Formula & Space group & Case & Functional & Result \\
\hline
Pd2Si & P-62m & Os migration by the interstitial mechanism & r2SCAN & net Bader charge of the Os atom in the transition state -0.96 e; Os magnetic moment at the saddle point 0 Bohr magnetons; saddle-point relaxation volume 27.8 Å3; shortest Os–Si separation in the transition-state geometry 2.32 Å; shortest Os–Pd separation in the transition-state geometry 2.62 Å \\
ZrB2 & P6/mmm & Os migration by the vacancy mechanism, on Zr's site, paired with a vacancy of Zr & r2SCAN & osmium Bader net charge in the minimum-energy state 0.15 e; Os magnetic moment in the lowest-energy configuration 0 Bohr magnetons; ΔV$_{rel}$ (ground state) -10.6 Å3; minimum Os-B distance in the ground state 2.44 Å; minimum Os-Zr distance in the ground state 3.08 Å \\
Ru-Ti compound RuTi & Pm$\bar{3}$m, no. 221 & vacancy-assisted osmium migration, substituting for Ti, as a complex with a vacant Ti site & r2SCAN & net Bader charge of the Os atom in the transition state -1.61 e; Os magnetic moment at the saddle point 0 Bohr magnetons; saddle-point relaxation volume -1.4 Å3; shortest Os–Ti separation in the transition-state geometry 2.40 Å; shortest Os–Ru separation in the transition-state geometry 2.59 Å \\
TiN & Fm-3m & Os on Ti's site & r2SCAN & net Bader charge of osmium 1.09 e; μ(Os) 0 Bohr magnetons; relaxation volume 0.9 Å3; shortest Os-N interatomic distance 2.15 Å \\
RuSi & Pm-3m & Os migration by the vacancy mechanism, starting from Os on Si's site and a vacancy of Si, whose lowest pair has Os moved to Ru's site & r2SCAN & net Bader charge of the Os atom in the transition state -0.89 e; Os magnetic moment at the saddle point 0 Bohr magnetons; saddle-point relaxation volume 0.9 Å3; shortest Os–Si separation in the transition-state geometry 2.40 Å; shortest Os–Ru separation in the transition-state geometry 2.53 Å \\
Ta$_{2}$N (tantalum nitride) & P$\bar{3}$1m, no. 162 & $\mathrm{Os_{i}}$ defect & r2SCAN & net Bader charge of osmium -1.86 e; μ(Os) 0 Bohr magnetons; relaxation volume 20.8 Å3; shortest Os-Ta interatomic distance 2.30 Å \\